Calculated properties

Mo(110) + 0.9 Cl nm⁻² (terrace), etch step *Mo + *Cl → MoCl(g) (the Mo is an adatom, and takes Cl from the terrace), 1.12 nm² slab cell
functional: rev-vdW-DF2//r2SCAN+rVV10
remark: not checked against measurements
surface reaction energy before product desorption: 0.52 eV

amorphous 5:1:3 indium-gallium-zinc oxide, O atom (bonded to 2 In and 1 Ga; 2.83 Å from the defect) at an O vacancy (charge +2; the missing O was bonded to 1 Ga and 2 Zn; nearest metals Zn at 2.4 Å, Zn at 2.5 Å, Ga at 2.7 Å, In at 2.9 Å and Ga at 3.4 Å)
functional: LAK on r2SCAN geometries
remark: such values missed their lab check; a learned potential made the glass
nuclear quadrupole coupling constant C_Q of ¹⁷O: 5.06 MHz